DFT results

With HSE06 hybrid DFT, we obtain for BaLaMn₂S₅ (P4/mmm) a magnetization M of 1.0 μ_B/atom.

Calculations on Fe₃PtPd₂Ni₂ (Amm2) with DFT (PBEsol) yield a near-Fermi-level density of states (DOS, window half-width ≈ 0.2 eV) of 0.813 states/eV per atom, a spin polarization near E_F of -61.29 % and a max. atomic spin moment m_s of 2.978 μ_B.